Calculated properties

r²SCAN + harmonic transition-state theory run on TiSi (Pnma), F migration by the interstitial mechanism, in the slowest direction, along [001] (remark: not checked against measurements; most of the impurity would be trapped at vacancies, so a measured diffusivity would be lower) finished: common logarithm of the diffusion constant in m² s⁻¹ at 100 °C = -27.0, common logarithm of the diffusion constant in m² s⁻¹ at 400 °C = -17.6, common logarithm of the diffusion constant in m² s⁻¹ at 800 °C = -13.3, diffusion Ea (local Arrhenius slope, 400 °C) = 1.55 eV, log10 of the diffusion pre-exponential factor D0 (m²/s) at 400 °C = -6.1
PBEsol + harmonic transition-state theory on rescaled r²SCAN geometries and vibrations run on additional N atom in a-Ru50Ta50, mean over cells, no tunneling (remark: not checked against measurements; for H in metallic glasses such barriers are mostly above the measured ones; a learned potential made the glass; may be off by several orders of magnitude) finished: decadic logarithm of the 25 °C diffusion constant in m²/s = -35.7, decadic logarithm of the 100 °C diffusion constant in m²/s = -29.8, decadic logarithm of the 400 °C diffusion constant in m²/s = -19.5